cubic Ga3InSe4 (Pm-3m, cubic) / DFT-HSE06 (remark: doubtful) / energy of mixing from InSe and GaSe in the Fm-3m structure 13.57 meV/atom
C49 TiSi2 (Cmcm), neutral Si vacancy (8-fold site), 30-atom cell / DFT-r2SCAN / density of states within about 0.4 eV of the Fermi level 0.310 states/eV per atom
tetragonal Nb2HfN (P4/nmm, tetragonal) / DFT-HSE06 / calculated band gap 0.0 eV
cubic V12GeAs3 (Fm-3, cubic) / rMS-RPBEl (remark: doubtful: it includes the strain energy of another functional's geometry) / energy of mixing from V3Ge and V3As in the Pm-3n structure -2.203 meV/atom
hexagonal NiScMg(10-10) surface (P-62m, hexagonal), film thickness 12.1 Å / DFT-PBEsol / density of states within about 0.2 eV of the Fermi level 0.854 states/eV per atom
Ba3Sr3La2In8 (I4/mmm) / DFT-HSE06 / density of states within about 0.4 eV of the Fermi level 0.513 states/eV per atom
orthorhombic Ni3Cs2S4 (Fmmm, orthorhombic) / DD-RSH-CAM / calculated band gap 4.0 eV
monoclinic Hf4S5Se2Te (Cm, monoclinic), neutral Hf vacancy (VHf) (next to 3 S, 1 Se and 2 Te), 24-atom supercell / r2SCAN+rVV10 (remark: doubtful: the average over energy may be far from the value at the Fermi level itself, and can even change the other way) / density of states within about 0.4 eV of the Fermi level 0.029 states/eV per atom
SrH2S2 (P-3m1), sheet, 4 layers / HSEsol / electron affinity 1.2 eV
monoclinic Mo6VTa9 (Cm, monoclinic), dopants on mutually distant sites / DFT (LDA) (remark: doubtful: it includes the strain energy of another functional's geometry) / interaction energy of the pair (negative for attraction) -0.081 eV
hexagonal Ga3PtFe2U3 (P-6, hexagonal) / PET-OMat-S (machine-learned potential) / transverse speed of sound in a polycrystal 1.744 km/s / elastic Debye temperature 225.3 K
tetragonal BiCoLa3 (I4/mcm, tetragonal), As substitutional on Bi (AsBi), 1 out of 6 / DFT-HSE06 / substitution energy 0.0 eV
orthorhombic Ag2Ca (Imma, orthorhombic), Hf substitutional on Ca (HfCa), 1 out of 8 / optB86b-vdW / density of states within about 0.4 eV of the Fermi level 0.516 states/eV per atom
K2HF (R-3m), (10-10) surface, 6.7 Å film / DFT-PBEsol / electron affinity 1.4 eV
Pr2Ni2O3N (Fmmm) / DFT-HSE06 (remark: doubtful) / net magnetic moment 0.4 μB/atom
tetragonal SnZn4La2Ge3 (P-4m2, tetragonal), neutral B at an interstitial site (B_i), relative to the pure elements, supercell of 30 atoms / optPBE-vdW (remark: doubtful: it includes the strain energy of another functional's geometry) / formation energy 1.8 eV